DFT results

Crystal  Symmetry  System  Functional  Remark  Result
manganese mercury selenide (MnHgSe2)  P6_3/mmc, hexagonal  V_{Hg}^{0} defect, simulation box of 32 atoms  mBEEF  -  mean density of states in a window of roughly ±0.4 eV centred on EF 0.199 states/eV per atom; spin polarisation near the Fermi level 68.33 %; net spin magnetisation per cell 24 Bohr magnetons; largest atomic spin magnetic moment 3.412 Bohr magnetons
Ge6SSeTe4  P3m1, trigonal  P_{S} defect, 1 of 4 replaced  DFT (LDA)  doubtful: it includes the strain energy of another functional's geometry  substitution energy 1.05 eV